| formula | symmetry | system | method | remark | result |
|---|---|---|---|---|---|
| wurtzite aluminum nitride | P6₃mc | Mo-on-Al substitution, charge +1, spin 1, about C3v symmetry, nucleus: N with 4 Al at 1.87 to 1.90 Å, 4.27 Å from the atom with the most spin, mean of 6 alike | r²SCAN on HSE06 geometries | in a test radical the isotropic part was over 25% off the all-electron value | ¹⁴N isotropic hyperfine coupling constant 0.43 MHz; dipolar hyperfine coupling T of ¹⁴N (A∥ = A_iso + 2T) 0.10 MHz |
| wurtzite gallium nitride | - | Ag-on-Ga substitution, charge 0, spin 1, about Cs symmetry, nucleus: N with 3 Ga at 1.93 to 1.95 Å and 1 Ag at 2.18 Å, with the most spin, mean of 2 alike | DD-PBE0 on HSE06 geometries | - | ¹⁴N isotropic hyperfine coupling constant 13.6 MHz; dipolar hyperfine coupling T of ¹⁴N (A∥ = A_iso + 2T) 10.9 MHz; e²Qq/h (¹⁴N) 2.58 MHz; net spin within the atom's Voronoi cell 0.457 electrons |
| β-silicon nitride | P6₃/m | O-Hf pair (O(N)–Hf(Si)), charge 0, spin 1/2, on the N site with 3 Si at a mean 1.73 Å, about Cs symmetry, nucleus: N with 3 Si at 1.73 to 1.75 Å, 3.21 Å from the atom with the most spin | DD-PBE0 on HSE06 geometries | this charge is never the stable one | ¹⁴N isotropic hyperfine coupling constant 20.1 MHz; dipolar hyperfine coupling T of ¹⁴N (A∥ = A_iso + 2T) 1.21 MHz; e²Qq/h (¹⁴N) -2.19 MHz; net spin within the atom's Voronoi cell 0.044 electrons |